Calculated properties

At the PBEsol on HSE06 geometries level, C on O's site next to Hf on Zr's site in monoclinic ZrO2 (P21/c) (charge +1, spin 1/2, on the O site with 3 Zr at a mean 2.09 Å, about C1 symmetry, nucleus: O with 3 Zr at 2.13 to 2.29 Å and 1 Hf at 2.14 Å, 2.68 Å from the atom with the most spin) shows an isotropic ¹⁷O hyperfine coupling a of -5.07 MHz, an axial ¹⁷O hyperfine coupling b (A∥ = a + 2b) of -2.05 MHz, a quadrupole coupling eQVzz/h of ¹⁷O of -0.77 MHz and a net spin on the atom (in its Voronoi cell) of 0.015 electrons. At the HSE level, the C_O–Ga_Al complex in α-alumina (charge +1, spin 1/2, about C1 symmetry, nucleus: C with 1 O at 1.52 Å, 2 Al at 1.94 to 2.04 Å and 1 Ga at 2.01 Å, part of the defect and with the most spin) (remark: this charge is never the stable one) shows a principal ¹³C hyperfine value (smallest in size) of -4.11 MHz, a principal ¹³C hyperfine value (middle in size) of -7.14 MHz, a principal ¹³C hyperfine value (largest in size) of 200 MHz and a core-polarization part of the isotropic ¹³C hyperfine coupling of -77.2 MHz. According to GGA-PBEsol, the band of the O-H stretch of hydrogen-bonded OH bonded to Si (the 2nd highest in wavenumber of 3 such; one mode per cell) at the reacting site after the step O-H* + Si(nPr)(OMe)3 → O-Si(OMe)3* + C3H8 on Q³ α-cristobalite SiO2(101) surface (4.9 SiOH nm⁻²) (1.6 nm² cell) (remark: not checked against measurements; the product may have lower forms; rough, from few k-points) has an infrared intensity (per cell, summed over both in-plane directions) of 1000 km/mol. According to ωB97M-V/C-PCM//B3LYP-D4, Ge–Si bond oxidation by peracetic acid in water (Ge(GeH3)(SiH3)(OH)–SiH3 cluster model of SiGe) (3 further explicit waters, etchant at 1 mol/L, multistep oxidation) (remark: this method missed its lab check) has a Gibbs energy of the intermediate relative to the separated reactants (with the bond whole, 25 °C) of 59.3 kJ/mol and a Gibbs energy of the second transition state relative to the separated reactants (Ge-O forms, Ge-Si breaks and O-O breaks, 25 °C) of 73.2 kJ/mol. At the ωB97M-V/SMD//B3LYP-D4 with no outer waters level, the aqueous equilibrium [Ti(H2O)6]³⁺ + C5H7O2⁻ ⇌ [Ti(C5H7O2)(H2O)4]²⁺ + 2 H2O (ligand, in any protonation state: acetylacetonate) (remark: this method missed its lab check; the method's mean absolute error on like measurements is 9.3 log units) shows a log10 of the binding constant at 25 °C of 25.3 and a standard Gibbs energy of reaction at 25 °C of -144.3 kJ/mol. According to HSE, Pt on Si's site next to interstitial Li in diamond cubic Si (Fd-3m) (charge -1, spin 1, about Cs symmetry, nucleus: Si with 4 Si at 2.35 to 2.37 Å, 3.72 Å from the atom with the most spin, mean of 2 alike) (remark: the ground state is unsure; sensitive to the k-mesh; rough, as it's sensitive to the k-mesh; the isotropic part lacks core polarization) has a principal ²⁹Si hyperfine value (smallest in size) of -15.1 MHz, a principal ²⁹Si hyperfine value (middle in size) of -16.0 MHz and a principal ²⁹Si hyperfine value (largest in size) of -20.8 MHz. According to ωB97M-V/SMD//B3LYP-D4 with no outer waters, the aqueous complexation of [B(C2H3O2)(OH)2] by C2H4O2 to produce [B(C2H3O2)2(OH)(H2O)] (ligand, in any protonation state: acetate) (remark: not checked against measurements, and ωB97M-V/SMD's mean absolute error on binding constants is 9.3 log units) has a log10 of the equilibrium constant at 25 °C of -7.0 and a standard Gibbs energy of reaction at 25 °C of 40.0 kJ/mol. According to LAK with a full core hole on r²SCAN geometries, an O atom (neighbours Ga at 1.87 Å (which has 4 O), Ga at 1.95 Å (4 O), Ga at 1.97 Å (5 O), In at 2.44 Å (6 O)) in amorphous In-Ga-O with In:Ga = 2:1 (defect-free, quenched sample 7, 1 eV broadening, energy scale calibrated to ZnO's measured peak) (remark: such values missed their lab check; a learned potential made the glass) has an onset of the O K-edge absorption (where the cross-section reaches 0.25 Mb) of 532.90 eV, a centroid of the O K-edge absorption (over 528 to 548 eV) of 538.76 eV, a peak energy of the O K-edge absorption (1st of 2 peaks) of 535.3 eV and a peak energy of the O K-edge absorption (2nd of 2 peaks) of 538.8 eV. At the level of a mean-field microkinetic model on optB88-vdW//rev-vdW-DF2 (worse than guessing on published processes), thermal ALD of Rh on Rh(111) using (EtCp)Rh(CO)2 followed by CH3OH (doses: 10 Pa for 2 s then 100 Pa for 10 s, with 5 s purges) (remark: this model missed its lab check; the model has no sink for the precursor's carbon, so any that stays limits growth; no growth of Rh, with solid C favoured; that may be false, as this functional puts deposition too far uphill) shows a net Rh growth per cycle (200 °C) of 0.048 atoms/nm². At the binary-encounter-Bethe (BEB) theory on G0W0 levels//ωB97X-D3(BJ) level, gaseous AlMe2(nPr) (name: dimethyl(propyl)aluminium) (remark: not checked against measurements) shows an electron energy at the peak of the ionization cross section of 68 eV. At the ωB97X-D3(BJ) level, the protonolysis reaction RhCl3 + (CH3)2NNH2 → Rh(CH3N(CH3)NH)Cl2 + HCl in the gas phase shows a Rh-N distance (new bond in the first product) of 1.95 Å, a Rh-N Mayer bond order (new bond in the first product) of 1.46, a Hirshfeld charge on the Rh in the first product of 0.35 e, a H-Cl distance (new bond in the second product) of 1.28 Å and a H-Cl Mayer bond order (new bond in the second product) of 0.99. According to r²SCAN on r²SCAN+rVV10 geometries, one N2 molecule in a-Sc2O3 (at one cell's bottleneck, in a ring of 4 Sc and 4 O atoms, centred 0.56 Å from the nearest atom of the undisturbed glass, closest contact N to Sc 2.19 Å) (remark: not checked against measurements; a learned potential made the glass; bonds of the glass change; for the intact gas, which may also react with the glass; a lower path may be missing) has a barrier to permeation (highest point of the easiest path through the glass, relative to the free gas) of 4.49 eV and a barrier to diffusion (highest point of the easiest path through the glass, relative to the lowest site) of 2.27 eV.